DFT results

When KVOBr₃Cl in No. 1 (ε_biax = +1.5% in the (001) plane) is calculated with HSE06, the calculated VBM–CBM gap is 2.00 eV.
We ran LMBJ on ordered InP₀.₂₅As₀.₅Sb₀.₂₅ in No. 121 and found that its calculated VBM–CBM gap is 0.58 eV.
We ran r2SCAN on Pb₄CdS₃Se₂ in No. 107 (ε_biax = +2.25% in the (110) plane) and found that its calculated VBM–CBM gap is 0.61 eV.
When MgBe2Zn2Te5 in R3m is calculated with HSE06, the calculated VBM–CBM gap is 2.77 eV.
We ran AM05 on CdHgS2 in P3m1 (2 + 2 superlattice) and found that its calculated VBM–CBM gap is 0.18 eV.
We ran HSE06 on Ba₂Ag₅LaSe₅S in No. 8 (ε_biax = +1% in the (010) plane) and found that its calculated VBM–CBM gap is 1.97 eV.
When K₂HOCl in No. 11 (+1% [001] uniaxial strain) is calculated with HSE06, the calculated VBM–CBM gap is 5.49 eV.
When Hf₂Au₂CuZnAl₂ in No. 115 is calculated with HSE06, the calculated VBM–CBM gap is 0.00 eV.